Simulation summary

compound & space group & case & method & remark & result \\
\hline
reaction cyclo[CH(SiH3)CHCHCHCH]* → cyclo[CH(SiH2)CHCHCHCH]* + H* on Si/Ti-terminated C54-TiSi2(131) (axes a < b < c) & - & - & harmonic transition-state theory on optB88-vdW//rev-vdW-DF2 & the same calculation in rev-vdW-DF2 missed its lab check on barriers & log10(k$_{1}$/s⁻¹), forward step, T = 200 °C 12.8; log10(k$_{1}$/s⁻¹), forward step, T = 300 °C 12.9; log10(k$_{1}$/s⁻¹), forward step, T = 400 °C 12.9; reactive sticking coefficient at 300 °C (log10) 0.0 \\
monoclinic-phase HfO$_{2}$(-111) without adsorbates & - & one impact of a neutral 25 eV Ar atom, incident along the normal, aimed at a point 0.1 Å from the middle of the widest gap between the top atoms, on a line that passes 0.30 Å from O 2.0 Å below the top and 1.78 Å from Hf 1.5 Å below the top, slab at 0 K, depths below the host's highest atom, negative above it & r2SCAN molecular dynamics & one trajectory, not a mean & distance from the projectile to the nearest atom at 35.3 fs 1.73 angstrom; distance from the projectile to the nearest atom at 55.5 fs 1.97 angstrom; distance from the projectile to the nearest atom at 68 fs 2.30 angstrom; distance from the projectile to the nearest atom at 80.2 fs 2.51 angstrom; distance from the projectile to the nearest atom at 102.2 fs 3.31 angstrom; distance from the projectile to the nearest atom at 113 fs 3.72 angstrom \\
rock salt ZnO with Li on 8.33% of the cation sites and In on 8.33% of the cation sites & - & stress-free, one quasi-random Zn40Li4In4O48 cell & GGA-PBEsol & the same calculation in HSE06 missed its lab check & theoretical bandgap (counting any defect levels) 0.92 eV \\
bixbyite Dy$_{2}$O$_{3}$ & - & oxygen-site carbon & r2SCAN with HSE06 band edges & such peaks were too low in GaN & free-to-bound emission peak (radiative hole capture, initial q = 0) 1.31 eV \\
decomposition of surface-bound CH$_{3}$N(C)CH$_{2}$ to surface-bound CH$_{3}$N(C)CH and hydrogen adatom on Ru(0001) & - & - & harmonic transition-state theory on r2SCAN+rVV10//rev-vdW-DF2 & the same calculation in rev-vdW-DF2 missed its lab check on barriers & log10(k$_{1}$/s⁻¹), forward step, T = 200 °C 8.6; log10(k$_{1}$/s⁻¹), forward step, T = 300 °C 9.5; log10(k$_{1}$/s⁻¹), forward step, T = 400 °C 10.1; log10 k$_{b}$ (s⁻¹ per site, unit coverages) at 300 °C 7.1 \\
formation of the NH$_{3}$⁺/GaH$_{3}$⁻ ion pair in electron collisions with free GaH$_{3}$(NH$_{3}$) molecules & - & - & PBE0-D3(BJ)//ωB97X-D3(BJ) & not checked against measurements & thermodynamic threshold energy at 0 K 10.50 eV \\
wurtzite GaN with 8.33% Mg and 8.33% Ti on the cation sublattice & - & (0001) epitaxial film, +2% biaxial strain, alloy modeled by one Ga$_{40}$Mg$_{4}$Ti$_{4}$N$_{48}$ SQS & LDA & not checked against measurements & longitudinal wave velocity along the c axis at constant electric displacement 7.52 km/s \\
SiH$_{2}$F$_{2}$ adsorbate on a Mo/Si-terminated (110) slab of tetragonal MoSi$_{2}$ & - & - & r2SCAN+rVV10//rev-vdW-DF2 & the same calculation in rev-vdW-DF2 missed its lab check on binding energies & Gibbs adsorption energy within the harmonic approximation at 200 °C and 10 Pa -0.26 eV; Gibbs adsorption energy within the harmonic approximation at 300 °C and 10 Pa -0.01 eV; Gibbs adsorption energy within the harmonic approximation at 400 °C and 10 Pa 0.23 eV \\
amorphous Ta$_{2}$O$_{5}$ with 4.7 OH per 100 Å² of surface & - & reaction O-H* + MoO2Cl2 → O-MoO2Cl* + HCl at a full inhibitor layer of ethanol (bound by EtOH + OH* → C2H5O* + H2O; 4.7 per nm²), less one molecule per cell,, supercell area of 1.27 nm² & HSE06-D3(BJ)//r2SCAN+rVV10 & not checked against measurements; one patch of a glass that a learned potential made; the slab has a lower form & reaction energy from the separated reactants to the separated products 0.02 eV \\
substrate-free TiO$_{2}$ film (tetragonal rutile, P42/mnm) with (101) orientation and 6 layers of cations & - & ε$_{∥}$ = +2% (biaxial), no surface passivation & HSE06 on r2SCAN+rVV10 geometries & this method missed its lab check; the k-mesh can miss a band edge & bulk-referenced ionization potential (average of the two surfaces) 7.46 eV \\
formation of Al(SiCl3)Cl2 from AlCl3 and SiCl2 via gas-phase insertion & - & - & ωB97X-D3(BJ) & - & Al–Cl interatomic distance for the bond that reacts in the first reactant 2.07 angstrom; Mayer bond index for the Al-Cl bond that reacts in the first reactant 1.27; Hirshfeld charge of Al in the first reactant 0.54 e \\
gaseous InF2(CO) & - & name: carbonyldifluoroindium & ωB97M-V//ωB97X-D3(BJ) & not checked against measurements & adiabatic ionization energy 8.24 eV \\
wurtzite AlN with Ca on 6.25% of the cation sites and compensating vacancies on 2.08% of the N sites & - & stress-free, one quasi-random Al45Ca3N47 cell, single domain & LDA & the same calculation in r2SCAN+rVV10 missed its lab check & d33 10.3 pm/V; d31 -3.1 pm/V; d15 -3.8 pm/V; d$_{33}$,f of a substrate-clamped film along the c axis 8.11 pm/V \\
Ga-doped SiGe (F-43m, 3.7×10²⁰ cm⁻³, 1.56% of Si sites substituted) & - & chemically ordered alloy, periodic neutral impurities, r2SCAN lattice of the undoped host, spin-orbit coupling neglected & TASK on r2SCAN geometries & not checked against measurements & E$_{VBM}$ − E$_{F}$ 0.209 eV; ε$_{c}$ − ε$_{F}$ 1.271 eV \\
amorphous Ga-Zn oxide (Ga:Zn = 2:1) & - & O atom (bonded to 2 Ga and 2 Zn at 1.89 to 2.07 Å), defect-free, quenched sample 1 & r²SCAN & such values missed their lab check; a learned potential made the glass & ¹⁷O quadrupolar coupling constant C_Q 3.33 MHz; EFG asymmetry parameter η 0.46 \\
Nb(OH) → Nb + OH (gas phase) & - & - & CCSD(T)//ωB97X-D3(BJ) & not checked against measurements & 0 K bond dissociation energy 4.78 eV \\
W_Ga with added H near the a-Al$_{2}$O$_{3}$/a-InGaZnO$_{4}$ interface & - & 2.4 Å deep in a-InGaZnO$_{4}$, measured from interface 1 & HSE & one site in one model; shallow levels aren't counted & charge state stable throughout the band gap of amorphous InGaZnO$_{4}$ 4 e \\
H-saturated Si(100)-2×1 (two H per dimer, one on each Si) & - & band of the bend of CH bonded to two C and Ru (the 2nd highest in wavenumber of 6 such; one mode per cell) at the reacting site after the step Si-H* + RuCp2 → Si-Ru(C5H5)* + CpH, simulation cell of 1.2 nm² & r2SCAN+rVV10 & the product may have lower forms & harmonic frequency ω 1270 cm-1; vibrational wavenumber in the harmonic approximation with hydrogen exchanged for deuterium 997 cm-1 \\
Rh(111) (clean surface) & - & surface Rh atom (bonded to 9 Rh, and to O of the adsorbate; 0.1 Å above the adsorbate-free surface's top heavy atom; one of 4 alike) beside reacted H2O2 (split into O (on Rh) and H2O (on Rh)), areal coverage of 1.01 per square nanometer & r2SCAN+rVV10 & other products may be lower & minimum bond distance r$_{min}$(Rh–Rh) 2.67 angstrom; maximum Rh–Rh bond length 2.75 angstrom; substrate–adsorbate bond distance d(Rh–O) 1.98 angstrom \\
bilayer-stepped 4H-SiC(000-1), otherwise H-saturated & - & reaction GeH4(g) → GeH3* + H* (dissociative adsorption) at two neighbouring atoms of a step's edge (bare Si and bare Si), surface supercell of 2.62 nm² & RPBE//r2SCAN+rVV10 & r2SCAN+rVV10 missed its lab check on barriers; a barrierless path may exist; a spin crossing wasn't calculated; a structure isn't fully relaxed; its electronic state is in doubt & surface reaction barrier from the adsorbed reactant, E$_{act}$ 0.09 eV; transition state energy with respect to the isolated reactants 0.18 eV; overall barrier height, largest energy difference between any state and a later, higher one 0.18 eV \\
H$_{2}$O(a) + I(a) → HI(a) + OH(a) on Al$_{3}$Ta(110) (Al-terminated) & - & - & r2SCAN+rVV10//rev-vdW-DF2 & the same calculation in rev-vdW-DF2 missed its lab check; a lower minimum lies just before the saddle & activation barrier with respect to the separately adsorbed reactants 0.65 eV \\
gas-phase ion-pair formation e⁻ + ZrCl2(OEt) → ZrCl(OEt)⁺ + Cl⁻ + e⁻ & - & - & PBE0-D3(BJ)//ωB97X-D3(BJ) & not checked against measurements & thermodynamic threshold energy at 0 K 8.16 eV \\
gaseous Cu(OH)(dmap) & - & name: (1-dimethylamino-2-propoxo)(hydroxo)copper & r2SCAN-D4//ωB97X-D3(BJ) & not checked against measurements; the double hybrid and the other functionals disagree & EA (vertical) 0.89 eV; adiabatic electron affinity (AEA) for forming the rearranged anion 1.56 eV; vertical electron detachment energy of the rearranged anion 2.66 eV \\
Cu & Fm-3m & step edge parallel to [1-10] between (110) terraces, non-reconstructed, one atomic layer in height & LDA on rescaled PBEsol geometries & not checked against measurements; not converged with the slab's thickness or the k-mesh; not resolved from the numerical error & step-step repulsion strength A (energy per length A/w² at step spacing w) 110 meV Å \\